First-principles data

[r2SCAN] Ti6CrSn2 [P-62m]: electron occupation of the 5p subshell per tin atom = 3.2, occupied Sn 5p band center relative to the Fermi level = -2.99 eV
[r2SCAN] Mg2ZrIn5 [I4/mmm]: Fermi-level density of states = 0.45 per eV per atom